First-principles data

r²SCAN+rVV10 gives the Nb (110)/ZrO2-terminated BaZrO3 (001) interface (remark: this method failed a lab check: a work of adhesion's change between two substrates) an interface separation energy of 1.70 J m-2, a work of adhesion (limited to the metal's work of cohesion) of 1.70 J m-2 and an equilibrium wetting angle θ_eq of 108 deg.
r²SCAN+rVV10 gives Ti2AlC (0001) on a cubic BN (100) substrate, coincidence cell 2 (remark: this method failed a lab check: work of separation) a work of separation per unit area of 5.69 J m-2.